- rearranged form of fluorinated β-Ga2O3(010), with terminal F and bridging F, recoil ejection of F from the surface, kick along the outward normal to the F atom, which has 1 F-Ga bond to the surface and is outermost, 1.37 nm² cell at 0 K, one trajectory after a recoil of 5.731 eV: r²SCAN molecular dynamics maximum force opposing ejection of the F atom 4.33 eV/Å, outward normal displacement of F at peak force 0.44 angstrom, polar ejection angle θ as the F clears the surface 10 deg, in-plane Ek of the F recoil as it escapes the surface 0.01 eV, slab kinetic energy as the F atom clears the surface 0.14 eV, maximum displacement magnitude among slab atoms when the F recoil has just cleared the surface 0.33 angstrom
- F/W(110) at a coverage of 1.2 atoms/nm², recoil ejection of F from the surface, kick along the outward normal to the F atom, which has 2 F-W bonds to the surface and is outermost, 0.85 nm² cell at 0 K, one trajectory after a recoil of 5.294 eV: r²SCAN molecular dynamics (remark: the fragment may still share charge with the slab where its flight was stopped) maximum force opposing ejection of the F atom 2.85 eV/Å, outward normal displacement of F at peak force 0.62 angstrom, polar ejection angle θ as the F clears the surface 0 deg, in-plane Ek of the F recoil as it escapes the surface 0.00 eV, slab kinetic energy as the F atom clears the surface 0.08 eV, maximum displacement magnitude among slab atoms when the F recoil has just cleared the surface 0.05 angstrom
- bare p(2×2) buckled-dimer (100) surface of silicon modified by adding 8.5 fluorine atoms per square nanometer, recoil ejection of F from the surface, kick along the outward normal to the F atom, which has 1 F-Si bond to the surface and is outermost, 1.18 nm² cell at 0 K, one trajectory after a recoil of 6.833 eV: r²SCAN molecular dynamics maximum force opposing ejection of the F atom 4.28 eV/Å, outward normal displacement of F at peak force 0.45 angstrom, polar ejection angle θ as the F clears the surface 14 deg, in-plane Ek of the F recoil as it escapes the surface 0.03 eV, slab kinetic energy as the F atom clears the surface 0.33 eV, maximum displacement magnitude among slab atoms when the F recoil has just cleared the surface 0.40 angstrom
- fluorinated monoclinic HfO2(001), with 7.6 bridging F per nm², recoil ejection of F from the surface, kick 25° from the outward normal at a random open azimuth to the F atom, which has 2 F-Hf bonds to the surface and is outermost, 1.06 nm² cell at 0 K, one trajectory after a recoil of 9.732 eV: r²SCAN molecular dynamics (remark: the fragment may still share charge with the slab where its flight was stopped) maximum force opposing ejection of the F atom 3.18 eV/Å, outward normal displacement of F at peak force 0.81 angstrom, polar ejection angle θ as the F clears the surface 38 deg, in-plane Ek of the F recoil as it escapes the surface 1.12 eV, slab kinetic energy as the F atom clears the surface 0.38 eV, maximum displacement magnitude among slab atoms when the F recoil has just cleared the surface 0.34 angstrom
- fluorinated monoclinic ZrO2(001), with 7.5 bridging F per nm², recoil ejection of F from the surface, kick along the outward normal to the F atom, which has 2 F-Zr bonds to the surface and is outermost, 1.07 nm² cell at 0 K, one trajectory after a recoil of 8.43 eV: r²SCAN molecular dynamics (remark: the fragment may still share charge with the slab where its flight was stopped) maximum force opposing ejection of the F atom 3.22 eV/Å, outward normal displacement of F at peak force 0.80 angstrom, polar ejection angle θ as the F clears the surface 8 deg, in-plane Ek of the F recoil as it escapes the surface 0.04 eV, slab kinetic energy as the F atom clears the surface 0.39 eV, maximum displacement magnitude among slab atoms when the F recoil has just cleared the surface 0.41 angstrom
- initially bare Cu(111), then modified (added F: 1.5 per nm²), recoil ejection of F from the surface, kick along the outward normal to the F atom, which has 3 F-Cu bonds to the surface and is outermost, 0.66 nm² cell at 0 K, one trajectory after a recoil of 4.365 eV: r²SCAN molecular dynamics (remark: may be off, as the trajectory didn't conserve energy well; the fragment may still share charge with the slab where its flight was stopped) maximum force opposing ejection of the F atom 2.17 eV/Å, outward normal displacement of F at peak force 0.62 angstrom, polar ejection angle θ as the F clears the surface 0 deg, in-plane Ek of the F recoil as it escapes the surface 0.00 eV, slab kinetic energy as the F atom clears the surface 0.12 eV, maximum displacement magnitude among slab atoms when the F recoil has just cleared the surface 0.12 angstrom